Simulation summary

Calculations on a neutral vacant Rh site (VRh) in rhodium nickel germanide (RhNi3Ge4) [Pm] (relative to the pure elements, supercell of 32 atoms) with vdW-DF2 (remark: doubtful: it includes the strain energy of another functional's geometry) yield a formation energy of 0.27 eV.

Calculations on a neutral vacant Zr site (VZr) in lithium calcium zirconium arsenide (Li2CaZrAs4) [P4mm] (relative to the pure elements, supercell of 32 atoms) with DFT-r2SCAN yield a formation energy of 5.29 eV.

Calculations on a neutral Ti-on-Mn antisite defect (TiMn) in titanium manganese sulfide (TiMn2S6) [P-3m1] (relative to the pure elements, supercell of 36 atoms) with PET-OMat-S (machine-learned potential) (remark: doubtful: it includes the strain energy of another functional's geometry) yield a formation energy of -1.84 eV.

With DFT-PBEsol, we obtain for a neutral vacant N site (VN) in In4NP3 [Pmm2] (relative to the pure elements, supercell of 32 atoms) a formation energy of 0.80 eV.

Calculations on a neutral vacant P site (VP) in potassium copper phosphide (K2CuP) [Cmcm] (relative to the pure elements, supercell of 32 atoms) with DFT-HSE06 (remark: doubtful: it includes the strain energy of another functional's geometry) yield a formation energy of 3.92 eV.

With MACE-MPA-0 (machine-learned potential), we obtain for a neutral Sc vacancy (next to 2 I and 4 S) in a sheet of Sc2S2BrI (36-atom cell, from the pure elements) a formation energy of 6.29 eV.

With DFT-PBEsol, we obtain for the neutral Li interstitial (Li_i) in Zr3GeO8 [I-42m] (relative to the pure elements, supercell of 24 atoms) a formation energy of 1.48 eV.

Calculations on a neutral Se self-interstitial (Se_i) in KBiSSe [R3m] (relative to the pure elements, supercell of 28 atoms) with BLYP (remark: doubtful: it includes the strain energy of another functional's geometry) yield a formation energy of 2.31 eV.

Calculations on a neutral La-on-Pd antisite defect (LaPd) (8-fold site) in La-Pd-Zn-Al compound La2Pd3Zn4Al [P-4m2] (relative to the pure elements, supercell of 30 atoms) with DFT-PBEsol yield a formation energy of 2.06 eV.

Calculations on a neutral Zn-on-Al antisite defect (ZnAl) in Ba-Pd-Zn-Al compound BaPdZnAl [R3m] (relative to the pure elements, supercell of 32 atoms) with DFT-HSE06 (remark: doubtful: it includes the strain energy of another functional's geometry) yield a formation energy of 0.29 eV.

Calculations on a neutral O vacancy in Pb2AlTaO6 [R-3] (40-atom cell, from the pure elements) with DFT-HSE06 (remark: doubtful: it includes the strain energy of another functional's geometry) yield a formation energy of 5.51 eV.

Calculations on a neutral Ga-on-Li antisite defect (GaLi) (site 2 of 2) in ordered LiIn0.5Ga0.5Te2 [I-4] (relative to the pure elements, supercell of 40 atoms) with DFT-r2SCAN yield a formation energy of 2.73 eV.